When the (100) surface of AlBP2 in C2/m (11.7 Å film) is calculated with PBEsol, the surface energy is 0.8 J/m². We ran MACE-MPA-0 (machine-learned potential) on the (11-20) surface of CdZnTe2 in R3m (6.6 Å film) and found that its surface energy is 0.2 J/m². When B19 PtTi(100) surface in Pmma, no. 51 (6.9 Å film) is calculated with MEAM (force field), the surface energy is 2.5 J/m². We ran PET-OMat-S (machine-learned potential) on the (101) surface of RbAu4In2 in I4/mcm (9.1 Å film) and found that its surface energy is 0.4 J/m². We ran RPBE+D3 on tetragonal AlLiSi(001) surface in P4/nmm, no. 129 (19.9 Å film) and found that its surface energy is 0.6 J/m². When monoclinic Ta3GeSi5(001) surface in C2, no. 5 (6.6 Å film) is calculated with PBEsol (remark: doubtful: it includes the strain energy of another functional's geometry), the surface energy is 2.6 J/m². When rhombohedral Zr2CN(10-10) surface in R-3m, no. 166 (3.8 Å film) is calculated with PBE, the surface energy is 2.5 J/m². We ran WC on trigonal CaBa2F6(11-20) surface in P-3m1, no. 164 (4.2 Å film) (remark: doubtful: it includes the strain energy of another functional's geometry) and found that its surface energy is 0.4 J/m².